When Al$_{4}$NP$_{2}$As (#6) is calculated with GGA-PBEsol, the energy of formation is -0.59 eV/atom.
When CuIn2AsSe2 (I-4m2) (-3% biaxial strain in the (001) plane) is calculated with PBEsol+SOC, the volume is 24.8 Å³/atom.
When HfTi4Mn (C2/m) is calculated with MACE-MPA-0 (machine-learned potential), the shear modulus (Hill average) is 56.42 GPa, the Young's modulus (Hill average) is 149.2 GPa, the Poisson's ratio (Hill average) is 0.323, the longitudinal speed of sound in a polycrystal is 5.511 km/s, the transverse speed of sound in a polycrystal is 2.821 km/s and the elastic Debye temperature is 368.9 K.
We ran LDA on SrCa$_{2}$S$_{3}$ (#164) and found that its hole mass (harmonic mean over directions) is 0.466 m_e, its shear modulus (Hill average) is 41.62 GPa, its Young's modulus (Hill average) is 102.8 GPa, its elastic constant C11 is 116.0 GPa and its elastic constant C12 is 33.39 GPa.